{"formula": "hydroxylated monoclinic HfO2(-111), with 2.3 terminal OH and 2.3 bridging OH per nm²", "case": "band of the O-H stretch of hydrogen-bonded OH bonded to Hf and In (one mode per cell) at the reacting site after the step O-H* + InMe3 → O-InMe2* + CH4, 1.3 nm² cell", "xc": "r2SCAN+rVV10", "remark": "not checked against measurements; noisy force constants; the product may have lower forms", "IR intensity per cell with the field normal to the surface [km/mol]": 0.0}
{"formula": "gaseous SeH(NEt2)", "case": "name: (diethylamido)hydridoselenium", "xc": "ωB97X-D3(BJ)", "distance from the selenium centre to a ligand hydrogen atom [Å]": 1.485, "r(Se-N) [Å]": 1.838, "angle subtended at Se by H and N [degrees]": 98}
{"formula": "amorphous In-Ga-Zn-O (In:Ga:Zn = 1:4:1)", "case": "Ga atom (bonded to 4 O; 3.74 Å from the defect) at an O vacancy (charge 0; the missing O was bonded to 1 In, 1 Ga and 1 Zn; nearest metals Ga at 1.5 Å, In at 1.6 Å, Zn at 2.2 Å, Ga at 3.3 Å and Ga at 3.6 Å)", "xc": "r2SCAN", "remark": "not checked against measurements; a learned potential made the glass; with the core hole its sign may differ", "initial-state chemical shift of the Ga 1s binding energy from its mean in the defect-free film [eV]": 0.19, "initial-state Ga 1s core-level shift (CLS) from the same atom's binding energy in the pristine structure [eV]": 0.21}
{"formula": "a-SiO2 surface with 4.1 Si-CH3 moieties per nm²", "case": "recoil ejection of Si(CH3) from the surface, centre-of-mass kick of 30.63 eV on Si(CH3) along the outward normal, anchored by 3 Si-O bonds, Si 2.25 Å under the highest atom, 1.45 nm² cell, 0 K, one trajectory, fragment defined as the kicked atoms plus attached ligands, excluding any that came off", "xc": "r2SCAN molecular dynamics", "remark": "a learned potential made the glass", "out-of-plane kinetic energy of the departing fragment at 4.61 fs [eV]": 28.52, "out-of-plane kinetic energy of the departing fragment at 9.22 fs [eV]": 24.79, "out-of-plane kinetic energy of the departing fragment at 13.86 fs [eV]": 20.56, "out-of-plane kinetic energy of the departing fragment at 19.49 fs [eV]": 16.38, "out-of-plane kinetic energy of the departing fragment at 25.76 fs [eV]": 12.42, "out-of-plane kinetic energy of the departing fragment at 33.51 fs [eV]": 8.45}
{"formula": "wurtzite ZnO", "case": "(Ag_Zn–Al_Zn) defect complex, charge 0, C1 symmetry, local vibrational mode: the 6th highest of 8, in a phonon gap", "xc": "r2SCAN", "remark": "its lab check passed, but had no case like this", "ω_harm [cm^-1]": 319}
{"formula": "zircon-type HfSiO4", "case": "Sb_Hf, net spin moment: 0 μB for charge +1, 1 μB for charge 0", "xc": "DD-r2SCAN", "remark": "one charge is never the lowest (negative U)", "mass-weighted displacement ΔQ between charge states +1 and 0 [amu^½ Å]": 1.85, "ΔR_max between charge states +1 and 0 [Å]": 0.12}
{"formula": "amorphous Ga2O3", "case": "O atom (bonded to 3 Ga; 3.75 Å from the defect) at an O vacancy (charge +2; the missing O was bonded to 3 Ga; nearest metals Ga at 1.9 Å, Ga at 2.1 Å, Ga at 2.4 Å, Ga at 3.5 Å and Ga at 3.5 Å)", "xc": "r2SCAN", "remark": "not checked against measurements; a learned potential made the glass; without the cell's charged background, about 0.2 eV higher per unit of positive charge; with the core hole its sign may differ", "initial-state chemical shift of the O 1s binding energy from its mean in the defect-free film [eV]": 0.82, "initial-state O 1s core-level shift (CLS) from the same atom's binding energy in the pristine structure [eV]": 0.67}
{"formula": "zinc-blende GaP", "case": "Ge_i diffusion, path: the lowest for long-range travel, charge +2", "xc": "PBEsol", "remark": "a rival form or path lies close; not checked against measurements", "lowest principal component of the activation elastic dipole tensor, transition state minus the orientation average of the ground state (positive if the crystal expands) [eV]": -3.8, "intermediate principal component of the activation elastic dipole, saddle point minus orientation-averaged ground state (positive if it expands the crystal) [eV]": -1.8, "highest principal value of the activation elastic dipole tensor (saddle point minus orientation-averaged ground state, positive for expansion) [eV]": 8.8}
{"formula": "the aqueous oxidation of the Si-Ge bond of SiH2(OH)-GeH3 (a cluster model of SiGe) by H2O2 with HCl", "case": "3 further explicit waters, etchant at 1 mol/L, its parts already together, multistep oxidation", "xc": "PBE0-D3(BJ)/SMD//B3LYP-D4", "remark": "this method missed its lab check; ωB97M-V's barriers for Ge and SiGe are far above those from measured etch rates", "ΔG‡ at 25 °C (maximum rise in G from the reactants or any prior minimum) [kJ mol⁻¹]": 70.3, "log10(k_Eyring/s⁻¹) per bond at 25 °C with 1 mol/L pre-associated etchant": 0.5}
{"formula": "non-crystalline Ga-Zn oxide of metal composition Ga:Zn = 1:1", "case": "O atom (bonded to 2 Ga and 1 Zn at 1.81 to 1.97 Å), undefected host, quenched structure no. 5", "xc": "LAK on r2SCAN geometries", "remark": "such values missed their lab check; a learned potential made the glass", "¹⁷O NMR quadrupolar coupling parameter C_Q [MHz]": 3.68}
{"formula": "zinc-blende InP", "sg": "F-43m", "case": "C on P's site next to Sn on In's site, charge 0, C3v symmetry, local vibrational mode: the 2nd highest of 2, 2-fold degenerate", "xc": "r2SCAN", "ω_harm [cm^-1]": 501, "harmonic vibrational frequency (64-site supercell, single k-point) [cm^-1]": 502, "harmonic wavenumber ν̃ with the defect's carbon-12 atom replaced by carbon-13 [cm^-1]": 482}
{"formula": "rhombohedral LaAlO3", "case": "Bi on Al's site, net spin 0 μB at charge +2 and 1 μB at charge +1", "xc": "DD-r2SCAN", "remark": "one charge is never the lowest (negative U)", "mass-weighted displacement ΔQ between charge states +2 and +1 [amu^½ Å]": 1.53, "ΔR_max between charge states +2 and +1 [Å]": 0.10}
{"formula": "TaB2", "sg": "P6/mmm", "case": "Fe diffusing by the vacancy mechanism, Ta-site substitutional–vacancy pair, vacancy also on the Ta site", "xc": "RPBE on r2SCAN geometries", "remark": "the same calculation in r2SCAN missed its lab check; an upper bound", "activation energy of diffusion at a fixed vacancy concentration [eV]": 4.73}
{"formula": "C", "sg": "Fd-3m", "case": "Mg on C's site next to S on C's site, in its lowest form at each charge", "xc": "HSE06", "remark": "the spin is unsure", "thermodynamic transition level ε(+2/+1) relative to the valence band maximum at a hydrostatic volumetric strain of -1.5% [eV]": 0.200, "thermodynamic transition level ε(+2/+1) relative to the valence band maximum at a hydrostatic volumetric strain of +1.5% [eV]": 0.310, "Ev-referenced +2/+1 charge-state transition energy at -2% biaxial strain in the (001) plane, most favourable orientation [eV]": 0.019, "Ev-referenced +2/+1 charge-state transition energy at +2% biaxial strain in the (001) plane, most favourable orientation [eV]": 0.135, "ε(+2/+1) − E_VBM for the lowest-energy orientation under [110] uniaxial stress at -1% strain [eV]": 0.130, "ε(+2/+1) − E_VBM for the lowest-energy orientation under [110] uniaxial stress at +1% strain [eV]": 0.182}
{"formula": "h-BN", "case": "Al_B, at the measured lattice, charge -1, spin 1/2, about Cs symmetry, nucleus: B with 3 N at 1.44 to 1.45 Å, 2.53 Å from the atom with the most spin, mean of 2 alike", "xc": "HSE06", "remark": "this charge is never the stable one", "e²qQ/h for ¹¹B [MHz]": 3.62, "ηQ": 0.01, "Voronoi spin population of the atom [electrons]": 0.023, "p contribution to the site's PAW-sphere spin magnetisation [electrons]": 0.011}
{"formula": "diamond-cubic Ge", "sg": "Fd-3m", "case": "(Al_Ge–C_Ge) defect complex, at the experimental lattice parameters, charge state -1, C_3v symmetry", "xc": "RPBE", "Al-C bond distance at the defect in the 64-site cell with one k-point [Å]": 2.050}
{"formula": "fluorinated rutile TiO2(110), with 5.2 terminal F and 5.2 bridging F per nm²", "case": "band of the Ti-F stretch of F bonded to Ti (one mode per cell), in-plane cell area of 1.1 nm²", "xc": "PBEsol", "remark": "one of several forms of this termination", "average length of the stretching bonds [Å]": 1.754}
{"formula": "gaseous GaHCl", "case": "name: chlorohydridogallium", "xc": "binary-encounter-Bethe (BEB) theory on G0W0 levels//ωB97X-D3(BJ)", "remark": "not checked against measurements", "electron-impact total ionization cross section (TICS) at 70 eV [Å²]": 7.24, "electron-impact total ionization cross section (TICS) at 100 eV [Å²]": 6.92, "electron-impact total ionization cross section (TICS) at 200 eV [Å²]": 5.51, "electron-impact total ionization cross section (TICS) at 500 eV [Å²]": 3.40, "electron-impact total ionization cross section (TICS) at 1000 eV [Å²]": 2.14}
{"formula": "CH3CH(CH3)N adsorbed on Al-terminated NiAl(100)", "xc": "rev-vdW-DF2", "shortest adsorbate-to-substrate N–Al bond distance [Å]": 1.86, "C–C bond distance in the adsorbate [Å]": 1.53, "adsorbate C–N bond length [Å]": 1.45}
{"formula": "monoclinic ZrO2", "sg": "P21/c", "case": "(Nb_Zr–Sr_Zr) defect complex, charge -2, spin 1/2, about C1 symmetry, nucleus: O with 1 Nb at 1.94 Å, 1 Zr at 1.99 Å and 1 Sr at 2.29 Å, 1.94 Å from the atom with the most spin", "xc": "HSE06", "¹⁷O HFC principal value Aii (lowest in magnitude) [MHz]": -1.34, "oxygen-17 hyperfine interaction tensor eigenvalue with the middle absolute value [MHz]": 3.49, "¹⁷O principal hyperfine coupling constant (largest in magnitude) [MHz]": 5.36, "A_iso^core(¹⁷O) [MHz]": -0.99}
{"formula": "wurtzite AlN", "sg": "P63mc", "case": "(C_N–Ge_Al) defect complex, charge -1, spin 1/2, about Cs symmetry, nucleus: Al with 4 N at 1.88 to 1.90 Å, 5.23 Å from the atom with the most spin, mean of 2 alike", "xc": "r2SCAN on HSE06 geometries", "remark": "this charge is never the stable one; the isotropic part lacks core polarization", "isotropic ²⁷Al HFCC [MHz]": 12.1, "²⁷Al dipolar hyperfine coupling b (A∥ = a_iso + 2b) [MHz]": 0.43}
{"formula": "beta-Si3N4", "case": "C_Si, net spin moment: 0 μB for charge 0, 1 μB for charge -1", "xc": "r2SCAN", "remark": "one charge is never the lowest (negative U); such barriers missed their lab check, and real ones can be far lower", "height of the crossing point above the initial-state minimum in the configuration coordinate diagram, hole capture at q = -1 [eV]": 2.36}
{"formula": "HfI4 adsorbed on bare cubic TaN(100), distorted", "case": "coverage 0.65 per nm², intact", "xc": "r2SCAN+rVV10", "remark": "distant slab atoms move, so it may depend on the cell's size; the thin slab distorts; the surface is metastable, as it has a lower form", "shortest I(adsorbate)-Ta(surface) bond length [Å]": 2.88, "shortest Hf(adsorbate)-N(surface) bond length [Å]": 2.08, "largest Δr(Hf–I) upon adsorption [Å]": 0.222}
{"formula": "the gas-phase dissociative electron attachment e⁻ + ScCl3(NMe3) → ScCl2(NMe3) + Cl⁻", "xc": "PBE0-D3(BJ)//ωB97X-D3(BJ)", "remark": "not checked against measurements", "thermodynamic threshold energy at 0 K [eV]": 1.81}